Formula  Space group  Case  Method  Remark  ΔH_f [eV/atom]
tetragonal ZrNi4As2  P42/mnm  -  r2SCAN  -  -0.57
orthorhombic YBiO3  Pnma  -  r2SCAN  -  -2.54
tetragonal Ba6Bi3O2  I4/mmm  -  r2SCAN+rVV10  -  -1.77
AlSbP (10.9% P)  F-43m  substitutionally disordered alloy  r2SCAN+rVV10  -  -0.27
triclinic Au2Sb3Xe2F19  P-1  -  r2SCAN+rVV10  -  -1.97
orthorhombic YbCu  Pnma  -  r2SCAN  -  -0.23
HgCdTe (11.4% Hg)  F-43m  substitutionally disordered alloy  r2SCAN+rVV10  -  -0.47
BN0.929As0.071  P63/mmc  substitutionally disordered alloy  r2SCAN+rVV10  The cell didn't keep the structure that is given, since its atoms moved up to 2.0 Å from their sites and it was strained by 18%, so its values are those of a distorted form  -1.21
AuAlGa  Fm-3m  substitutionally disordered alloy  r2SCAN  -  -0.35
Sc0.125Y0.875AlO3  Pnma  random alloy  r2SCAN  -  -3.62
CoIrTe4  P2/m  -  r2SCAN+rVV10  -  -0.23
Ca0.5Ba0.5F2  Pnma  random alloy  r2SCAN  The cell didn't keep the structure that is given, since its atoms lie 0.36 Å (rms) from their sites, so its values are those of a distorted form  -4.15